{"compound": "Ag3Zn3Al", "space_group": "P63/m", "system": "neutral Zn-on-Al antisite, 28-atom cell", "method": "r²SCAN", "mean outward displacement of first-shell atoms from the defect site [Å]": 0.001, "maximum host-atom displacement [Å]": 0.022}
{"compound": "trigonal Pd2Te3 (palladium telluride)", "space_group": "P-3m1", "system": "neutral Pd vacancy defect (VPd) (7-fold site), periodic cell with 30 atoms", "method": "r²SCAN", "mean outward displacement of first-shell atoms from the defect site [Å]": 0.040, "maximum host-atom displacement [Å]": 0.123}
{"compound": "orthorhombic intermetallic Mg2Au", "space_group": "Pnma", "system": "neutral antisite Mg on the Au sublattice (MgAu), periodic cell with 24 atoms", "method": "r²SCAN", "mean outward displacement of first-shell atoms from the defect site [Å]": 0.117, "maximum host-atom displacement [Å]": 0.429}
{"compound": "tetragonal LiCuAl2Se4 (lithium copper aluminum selenide)", "space_group": "I-4", "system": "neutral antisite Al on the Cu sublattice (AlCu), periodic cell with 64 atoms", "method": "r²SCAN", "mean outward displacement of first-shell atoms from the defect site [Å]": 0.362, "maximum host-atom displacement [Å]": 0.363}
{"compound": "rhombohedral Zr4InTe8 (zirconium indium telluride)", "space_group": "R-3m", "system": "neutral Te vacancy defect (VTe) (3-fold site), periodic cell with 26 atoms", "method": "r²SCAN", "mean outward displacement of first-shell atoms from the defect site [Å]": 0.503, "maximum host-atom displacement [Å]": 0.621}
{"compound": "orthorhombic Zr5Al2Sb (zirconium aluminum antimonide)", "space_group": "Fmmm", "system": "neutral Zr vacancy defect (VZr) (14-fold site), periodic cell with 32 atoms", "method": "r²SCAN", "mean outward displacement of first-shell atoms from the defect site [Å]": 0.002, "maximum host-atom displacement [Å]": 0.074}
{"compound": "monoclinic Al2B3Ga2P7", "space_group": "Cm", "system": "neutral B vacancy defect (VB) (site 1 of 3), periodic cell with 42 atoms", "method": "r²SCAN", "mean outward displacement of first-shell atoms from the defect site [Å]": 0.219, "maximum host-atom displacement [Å]": 0.320}
{"compound": "Y8GaGe3Te4", "space_group": "R-3m", "system": "neutral Y vacancy (next to 3 Ge and 3 Te), 32-atom cell", "method": "r²SCAN", "mean outward displacement of first-shell atoms from the defect site [Å]": -0.006, "maximum host-atom displacement [Å]": 0.102}
{"compound": "tetragonal Y2Rh5P2 (yttrium rhodium phosphide)", "space_group": "P4/mmm", "system": "neutral Y vacancy defect (VY) (16-fold site), periodic cell with 36 atoms", "method": "r²SCAN", "mean outward displacement of first-shell atoms from the defect site [Å]": -0.017, "maximum host-atom displacement [Å]": 0.039}
{"compound": "trigonal intermetallic Ni2AgCuAl6", "space_group": "P3m1", "system": "neutral antisite Al on the Ni sublattice (AlNi) (site 1 of 2), periodic cell with 40 atoms", "method": "r²SCAN", "mean outward displacement of first-shell atoms from the defect site [Å]": 0.085, "maximum host-atom displacement [Å]": 0.193}
{"compound": "orthorhombic CdHg3SeTe3", "space_group": "Amm2", "system": "neutral Se vacancy defect (VSe), periodic cell with 32 atoms", "method": "r²SCAN", "mean outward displacement of first-shell atoms from the defect site [Å]": -0.005, "maximum host-atom displacement [Å]": 0.850}
{"compound": "tetragonal Sr2Zn3Ga4Si (strontium zinc gallium silicide)", "space_group": "P-4m2", "system": "neutral Ga vacancy defect (VGa) (site 1 of 3), periodic cell with 30 atoms", "method": "r²SCAN", "mean outward displacement of first-shell atoms from the defect site [Å]": -0.047, "maximum host-atom displacement [Å]": 0.160}
{"compound": "Rb2LiVO4", "space_group": "Cmc21", "system": "neutral Rb vacancy (7-fold site), 32-atom cell", "method": "r²SCAN", "mean outward displacement of first-shell atoms from the defect site [Å]": 0.040, "maximum host-atom displacement [Å]": 0.253}
{"compound": "trigonal Hf2PtS6 (hafnium platinum sulfide)", "space_group": "P-3m1", "system": "neutral antisite Hf on the Pt sublattice (HfPt), periodic cell with 36 atoms", "method": "r2SCAN+D3(BJ)", "mean outward displacement of first-shell atoms from the defect site [Å]": 0.160, "maximum host-atom displacement [Å]": 0.167}
{"compound": "rhombohedral CoS2Te", "space_group": "R-3m", "system": "neutral Co vacancy defect (VCo), periodic cell with 28 atoms", "method": "r²SCAN", "mean outward displacement of first-shell atoms from the defect site [Å]": 0.060, "maximum host-atom displacement [Å]": 0.285}
{"compound": "tetragonal intermetallic Ta14WMo", "space_group": "P4/mmm", "system": "neutral Ta vacancy defect (VTa) (site 4 of 5), periodic cell with 32 atoms", "method": "r²SCAN", "mean outward displacement of first-shell atoms from the defect site [Å]": -0.123, "maximum host-atom displacement [Å]": 0.124}
{"compound": "orthorhombic intermetallic Ba2Pt5Ga4", "space_group": "Fmmm", "system": "neutral Pt vacancy defect (VPt) (site 1 of 3), periodic cell with 33 atoms", "method": "r²SCAN", "remark": "doubtful: the result may have an error that comes from the set-up or the analysis", "mean outward displacement of first-shell atoms from the defect site [Å]": -0.107}
{"compound": "trigonal GaIn3Se2Te2", "space_group": "P3m1", "system": "neutral antisite Ga on the Te sublattice (GaTe) (site 2 of 4), periodic cell with 48 atoms", "method": "rVV10", "mean outward displacement of first-shell atoms from the defect site [Å]": -0.393, "maximum host-atom displacement [Å]": 0.554}
{"compound": "tetragonal Ge3Ir4SiY2", "space_group": "P-4m2", "system": "neutral Y vacancy defect (VY), periodic cell with 40 atoms", "method": "r²SCAN", "mean outward displacement of first-shell atoms from the defect site [Å]": -0.009, "maximum host-atom displacement [Å]": 0.056}
{"compound": "tetragonal LaNiAgSi2 (lanthanum nickel silver silicide)", "space_group": "P4/nmm", "system": "neutral Ag vacancy defect (VAg), periodic cell with 30 atoms", "method": "r²SCAN", "mean outward displacement of first-shell atoms from the defect site [Å]": 0.003, "maximum host-atom displacement [Å]": 0.051}
{"compound": "orthorhombic In5Bi2Te (indium bismuth telluride)", "space_group": "Fmm2", "system": "neutral antisite Bi on the Te sublattice (BiTe), periodic cell with 32 atoms", "method": "r²SCAN", "mean outward displacement of first-shell atoms from the defect site [Å]": -0.049, "maximum host-atom displacement [Å]": 0.138}
{"compound": "monoclinic CdZn5O6 (cadmium zinc oxide)", "space_group": "C2/m", "system": "neutral Zn vacancy defect (VZn) (site 3 of 3), periodic cell with 24 atoms", "method": "r²SCAN", "mean outward displacement of first-shell atoms from the defect site [Å]": 0.176, "maximum host-atom displacement [Å]": 0.196}
{"compound": "monoclinic As3Ga8Sb5", "space_group": "Pm", "system": "neutral Sb vacancy defect (VSb) (site 1 of 5), periodic cell with 32 atoms", "method": "r²SCAN", "mean outward displacement of first-shell atoms from the defect site [Å]": -0.792, "maximum host-atom displacement [Å]": 2.995}
{"compound": "tetragonal CaMnNiP2 (calcium manganese nickel phosphide)", "space_group": "I-4m2", "system": "neutral Ca vacancy defect (VCa), periodic cell with 25 atoms", "method": "GGA-PBEsol", "mean outward displacement of first-shell atoms from the defect site [Å]": -0.004, "maximum host-atom displacement [Å]": 0.031}
{"compound": "monoclinic Lu2Ge2O7 (lutetium digermanate)", "space_group": "C2/m", "system": "neutral Lu vacancy defect (VLu), periodic cell with 33 atoms", "method": "r²SCAN", "mean outward displacement of first-shell atoms from the defect site [Å]": 0.250, "maximum host-atom displacement [Å]": 0.443}
{"compound": "Cs2NaBiCl6", "space_group": "Fm-3m", "system": "neutral Cl vacancy, 30-atom cell", "method": "r²SCAN", "mean outward displacement of first-shell atoms from the defect site [Å]": -0.123, "maximum host-atom displacement [Å]": 0.381}
{"compound": "trigonal As4Ga5InSb2", "space_group": "P3m1", "system": "neutral Ga vacancy defect (VGa) (site 2 of 5), periodic cell with 36 atoms", "method": "r²SCAN", "mean outward displacement of first-shell atoms from the defect site [Å]": -0.336, "maximum host-atom displacement [Å]": 0.384}
{"compound": "orthorhombic NiAl2O4 (nickel(II) aluminate)", "space_group": "Imma", "system": "neutral antisite Al on the Ni sublattice (AlNi), periodic cell with 28 atoms", "method": "r²SCAN", "mean outward displacement of first-shell atoms from the defect site [Å]": -0.128, "maximum host-atom displacement [Å]": 0.171}
{"compound": "trigonal AsGaIn2P2", "space_group": "P-3m1", "system": "neutral antisite In on the P sublattice (InP), periodic cell with 24 atoms", "method": "GGA-PBEsol", "mean outward displacement of first-shell atoms from the defect site [Å]": 0.208, "maximum host-atom displacement [Å]": 0.302}
{"compound": "tetragonal intermetallic MgAu14Al", "space_group": "P4/mmm", "system": "neutral Au vacancy defect (VAu) (site 3 of 5), periodic cell with 32 atoms", "method": "r²SCAN", "mean outward displacement of first-shell atoms from the defect site [Å]": -0.051, "maximum host-atom displacement [Å]": 0.101}
{"compound": "monoclinic In7P2Sb5", "space_group": "Cm", "system": "neutral P vacancy defect (VP) (site 2 of 2), periodic cell with 42 atoms", "method": "r²SCAN", "mean outward displacement of first-shell atoms from the defect site [Å]": -0.210, "maximum host-atom displacement [Å]": 1.000}
{"compound": "tetragonal intermetallic RuNiCu4Al6", "space_group": "P4mm", "system": "neutral Al vacancy defect (VAl) (site 6 of 6), periodic cell with 48 atoms", "method": "r²SCAN", "mean outward displacement of first-shell atoms from the defect site [Å]": -0.023, "maximum host-atom displacement [Å]": 0.174}